Compound; System; Method; Remark; Highest occupied energy level in the top half of the slab with respect to vacuum [eV]; Conduction band minimum of the slab's upper half relative to vacuum [eV]
slab of Si0.5Ge0.5(100)-(2×1) with each dimer atom's dangling bond saturated by one H and a further 13.1 O atoms adsorbed per nm²; 1.23 nm² slab cell; r2SCAN+rVV10; "a rebuilt layer, which a real surface needn't reach; one random arrangement of the alloy; this method missed its lab check on level shifts"; -5.17; -3.76
AlN(10-10), with one OH on each top Al and one H on each top N, after adsorbing 1.1 HCl per nm²; 0.93 nm² slab cell; r2SCAN+rVV10; the starting surface has a lower form; -7.29; -2.17
hydroxylated α-Al2O3(0001) (15.3 nm⁻² bridging OH) with 5.1 nm⁻² of the OH exchanged for Br; 1.37 nm² slab cell; HSE06//r2SCAN+rVV10; a rebuilt layer, which a real surface needn't reach; -7.97; -2.48
rearranged form of bare monoclinic HfO2(001), after replacing 8.5 O per nm² by S; 1.05 nm² slab cell; HSE06//r2SCAN+rVV10; a rebuilt layer, which a real surface needn't reach; -7.49; -4.40
a rearranged form of bare β-Ga2O3(010); 1.37 nm² cell; r2SCAN+rVV10; -; -7.34; -4.66
rearranged fluorinated (-111)-oriented monoclinic ZrO2 surface with F, after adsorption of 1.5 × 10¹⁴ HF molecules/cm²; 1.33 nm² slab cell; HSE06//r2SCAN+rVV10; -; -10.33; -3.95
4H-SiC(0001), with one H on each top Si atom, after adsorbing 12.2 O per nm²; 0.98 nm² slab cell; r2SCAN+rVV10; "a rebuilt layer, which a real surface needn't reach; on the hexagonally stacked one of this polytype's two terraces; this method missed its lab check on level shifts"; -4.36; -1.49
HF-adsorbed fluorinated wurtzite ZnO(0001) (7.4 HF/nm² on a surface with 5.6 bridging F/nm²); 1.08 nm² slab cell; HSE06//r2SCAN+rVV10; "a rebuilt layer, which a real surface needn't reach; the polar slab has an unscreened field"; -7.51; -3.33
pristine rutile TiO2(110) after substitution of 2 Cl for each of 1.7 O/nm²; 1.15 nm² slab cell; r2SCAN+rVV10; "a rebuilt layer, which a real surface needn't reach; sensitive to the slab's thickness"; -8.20; -5.88
rearranged configuration of a-InGaZnO4 with surface OH after HF adsorption at 1.7 molecules/nm²; 1.16 nm² slab cell; HSE06//r2SCAN+rVV10; "a rebuilt layer, which a real surface needn't reach; one patch of a glass that a learned potential made"; -7.45; -3.94
rearranged NH2/NH-terminated amorphous Si3N4 after replacement of 3.4 NH2/nm² with F; 1.16 nm² slab cell; HSE06//r2SCAN+rVV10; one patch of a glass that a learned potential made; -7.09; -1.73
bixbyite-type In2O3(111) with 6.8 HBr per nm² adsorbed on the clean surface; 1.78 nm² slab cell; r2SCAN+rVV10; a rebuilt layer, which a real surface needn't reach; -7.54; -5.11
silicon (110), monolayer hydrogen-terminated (one H per top Si atom), after 0.8 H per nm² are replaced by chlorine; 1.25 nm² slab cell; r2SCAN+rVV10; this method missed its lab check on level shifts; -4.99; -3.76
initially bare Ge(100), with buckled dimers (p(2×2)), after adsorbing 3.1 HBr per nm²; 1.28 nm² cell; HSE06//r2SCAN+rVV10; r2SCAN+rVV10 missed its lab check on level shifts; -6.04; -4.26
rearranged form of hydroxylated hexagonal La2O3(0001), with OH; 1.20 nm² slab cell; r2SCAN+rVV10; -; -4.64; -0.80
fluorinated (110) face of rutile-phase SnO2 with, per square nanometer, 4.7 terminal and 4.7 bridging fluorine atoms and an additional 0.8 adsorbed HF; 1.29 nm² slab cell; HSE06//r2SCAN+rVV10; sensitive to the slab's thickness; -10.95; -7.66